Calculated properties

Formula, System, Functional, Remark, Result
a-In-Ga-O (cation ratio In:Ga = 1:2), "O atom (bonded to 3 Ga at 1.83 to 1.91 Å), defect-free quenched configuration #5", LAK on r2SCAN geometries, such values missed their lab check; a learned potential made the glass, ¹⁷O quadrupolar coupling constant C_Q 4.47 MHz
a-Ga-Zn-O (cation ratio Ga:Zn = 1:2), "O atom (bonded to 4 Zn; 3.41 Å from the defect) at an O vacancy (charge 0; the missing O was bonded to 1 Ga and 3 Zn; nearest metals Zn at 1.4 Å, Ga at 1.7 Å, Zn at 1.9 Å, Zn at 2.4 Å and Zn at 3.4 Å)", r2SCAN, such values missed their lab check; a learned potential made the glass, ¹⁷O quadrupolar coupling constant C_Q 3.88 MHz; η_Q 0.48
glassy Ga2O3, "O atom (bonded to 3 Ga; 2.69 Å from the defect) at an O vacancy holding two H (charge 0; as two H on metals; the missing O was bonded to 3 Ga; nearest metals Ga at 1.8 Å, Ga at 1.9 Å, Ga at 2.0 Å, Ga at 2.8 Å and Ga at 3.2 Å)", r2SCAN, such values missed their lab check; a learned potential made the glass, ¹⁷O quadrupolar coupling constant C_Q 6.31 MHz; η_Q 0.37
a-Ga-Zn-O (cation ratio Ga:Zn = 2:1), "O atom (bonded to 2 Ga and 1 Zn; 3.58 Å from the defect) at interstitial H (charge -1; as H on metal; nearest metals Ga at 1.5 Å, Zn at 2.4 Å, Ga at 2.5 Å, Ga at 2.9 Å and Ga at 3.3 Å)", r2SCAN, such values missed their lab check; a learned potential made the glass; usually not the lowest form at this charge, ¹⁷O quadrupolar coupling constant C_Q 3.24 MHz; η_Q 0.60